crystal; symmetry; system; functional; remark; E_f [eV]
2H-MoTe2; -; Va_Te^{×}, in the molybdenum-rich limit, using a cell of 24 atoms; LDA; -; 2.76
half-Heusler YPtBi; -; Bi_i^{×}, 24-atom host supercell, chemical potentials taken from the elemental phases; PBE; doubtful; 3.62
Ga4Te2SeS; P3m1; neutral S vacancy, 32-atom cell, from the pure elements; PET-OMat-S+D3(BJ) (machine-learned potential); -; 3.17
trigonal CdHg2Zn3Te6; P3m1, trigonal; Cd_Hg^{×} (site 2 of 2), 36-atom host supercell, chemical potentials taken from the elemental phases; PBE; doubtful: it includes the strain energy of another functional's geometry; -0.57
9R Li; -; Va_Li^{×} (site 2 of 2), 48-atom host supercell, chemical potentials taken from the elemental phases; PET-MAD-S 1.6 (machine-learned potential); -; 0.58
molybdenite (MoS2); P63/mmc, hexagonal; S_i^{×}, in the sulfur-rich limit, using a cell of 24 atoms; SevenNet-l3i5 (machine-learned potential); doubtful: it includes the strain energy of another functional's geometry; 2.88
CdF2; -; Va_F^{×} in a sheet, in the fluorine-rich limit, using a cell of 36 atoms; LAK; doubtful: it includes the strain energy of another functional's geometry; 5.07
hexagonal La5Sb3; P63/mcm, hexagonal; La_i^{×}, in the antimony-rich limit, using a cell of 32 atoms; r²SCAN; -; 3.27
orthorhombic Ta2O5; Pbam, orthorhombic; Va_O^{×} (site 1 of 3), in the oxygen-rich limit, using a cell of 28 atoms; SevenNet-l3i5 (machine-learned potential); -; 6.05
hexagonal TiMoS4; P-6m2, hexagonal; Va_S^{×} (next to 3 Mo), 24-atom host supercell, chemical potentials taken from the elemental phases; r2SCAN+rVV10; doubtful: it includes the strain energy of another functional's geometry; 3.44
monoclinic Ba2SrTi3O9; Pm, monoclinic; Va_Ba^{×} (site 1 of 2), 30-atom host supercell, chemical potentials taken from the elemental phases; PBEsol; doubtful; 8.98
tetragonal RuAl2; I4/mmm, tetragonal; Ru_Al^{×}, in the aluminum-rich limit, using a cell of 27 atoms; SevenNet-l3i5 (machine-learned potential); -; 3.30
orthorhombic ordered GaP0.75As0.25; Amm2, orthorhombic; Ga_P^{×} (site 1 of 2), 32-atom host supercell, chemical potentials taken from the elemental phases; MACE-MPA-0 (machine-learned potential); -; 1.53
monoclinic ordered In0.4Al0.6Sb; Cm, monoclinic; In_i^{×}, 30-atom host supercell, chemical potentials taken from the elemental phases; r2SCAN+D4; doubtful: it includes the strain energy of another functional's geometry; 2.18
tetragonal Si2CGe; P-4m2, tetragonal; Li_i^{×}, 32-atom host supercell, chemical potentials taken from the elemental phases; PBEsol; -; 0.41
Li2MgSi; P-43m; neutral Mg vacancy (next to 8 Li, 2 Mg and 4 Si), 32-atom cell, from the pure elements; r²SCAN; doubtful: it includes the strain energy of another functional's geometry; 0.56
hexagonal Zr2N2S; P63/mmc, hexagonal; N_S^{×}, 30-atom host supercell, chemical potentials taken from the elemental phases; MACE-MPA-0 (machine-learned potential); -; 2.73
orthorhombic W5MoN6; Pmm2, orthorhombic; Va_W^{×} (site 3 of 3), 24-atom host supercell, chemical potentials taken from the elemental phases; revPBE; doubtful: it includes the strain energy of another functional's geometry; -1.94
trigonal HfNbN2; P3m1, trigonal; Va_Nb^{×}, 36-atom host supercell, chemical potentials taken from the elemental phases; LDA; doubtful: it includes the strain energy of another functional's geometry; 3.75
monoclinic YNbO4; P2/c, monoclinic; H_i^{×}, 24-atom host supercell, chemical potentials taken from the elemental phases; PBEsol; doubtful: it includes the strain energy of another functional's geometry; 1.27
Ti2TaNbC4; P2/m; neutral Nb vacancy, 32-atom cell, from the pure elements; PET-OMAD-S (machine-learned potential); -; 6.46
double perovskite Cs2AgSbCl6; Fm-3m; neutral Cs vacancy, 30-atom cell, from the pure elements; PBE; -; 4.01
Ge2TeSSe2; -; neutral S-on-Ge antisite (next to 2 S and 4 Se) in a sheet, 36-atom cell, from the pure elements; PET-OMat-S (machine-learned potential); -; 1.71
trigonal Ge2InSbTe5; P3m1, trigonal; O_i^{×}, 36-atom host supercell, chemical potentials taken from the elemental phases; r²SCAN; doubtful: it includes the strain energy of another functional's geometry; -1.16